DFT results

PET-MAD corrected by r²SCAN, by classical dynamics predicts that RuOsSi2 in Fm-3m (temperature: 1600) has an average coefficient of linear thermal expansion between 300 K and 1600 K from MD simulations using a DFT-corrected machine-learning potential of 10.2 ppm/K.